First-principles data

rearranged form of bare β-Ga2O3(010), recoil ejection of Ga from the surface, kick along the outward normal to the Ga atom, which has 4 Ga-O bonds to the surface and lies 0.29 Å below the highest atom, 1.37 nm² cell at 0 K, one trajectory after a recoil of 14.6 eV by r²SCAN molecular dynamics → gain in potential energy (at 78.19 fs) 9.49 eV, gain in potential energy (at 91.75 fs) 10.16 eV, gain in potential energy (at 109.16 fs) 10.37 eV